## CaNiZn11 [C2/m]
DFT-r2SCAN results
electronic DOS at the Fermi energy: 0.36 per eV per atom

## Rb4AgCl6 [P4/mnc]
r2SCAN+rVV10 results
conduction-band effective mass along c: 1.1 m₀